DFT results

trigonal ordered MoSe₀.₅S₁.₅ (space group #156) ((0001)-plane biaxial strain: -0.8%) was studied in DFT-LDA (remark: doubtful: it includes the strain energy of another functional's geometry), where its strain energy equals -3.822 meV/atom.
orthorhombic HgZnPI (space group #25) ((001)-plane biaxial strain: -1%) was studied in PET-OMAD-S (machine-learned potential), where its strain energy equals 1.337 meV/atom and its mean in-plane stress (negative in compression) equals -0.776 GPa.
Within MACE-MPA-0 (machine-learned potential), rock-salt ZrN (space group Fm-3m) (+0.75% uniaxial strain along [001]) is found to have a strain energy of 0.882 meV/atom and a uniaxial tensile stress (negative in compression) of 3.023 GPa.
Within DFT (PBEsol), rhombohedral ordered CdS₀.₅Se₀.₂₅Te₀.₂₅ (space group #160) ((0001)-plane biaxial strain: +2%) is found to have a strain energy of 5.419 meV/atom and a mean in-plane stress (negative in compression) of 1.677 GPa.
Within r2SCAN+rVV10, rhombohedral ordered InP₀.₅As₀.₅ (space group #160) ((0001)-plane biaxial strain: -2.4%) (remark: doubtful: it includes the strain energy of another functional's geometry) is found to have a strain energy of -2.352 meV/atom.
AuCuSn2 (space group P-3m1) (-3.6% uniaxial strain along [0001]) was studied in PET-OMAD-S (machine-learned potential), where its strain energy equals 10.13 meV/atom and its uniaxial tensile stress (negative in compression) equals -4.881 GPa.
Within rigid-ion Morse (force field), rhombohedral CoNiO₂ (space group #166) (ε_[0001] = +0.75%, uniaxial) (remark: doubtful: it relaxed to a cell whose proportions differ from the given one's by over 8%) is found to have a strain energy of 0.455 meV/atom and a uniaxial tensile stress (negative in compression) of 2.087 GPa.
Y2OTe2 (space group P-6m2) (+2% uniaxial strain along [0001]) was studied in SevenNet-0+D3(BJ) (machine-learned potential), where its strain energy equals 4.248 meV/atom and its uniaxial tensile stress (negative in compression) equals 2.510 GPa.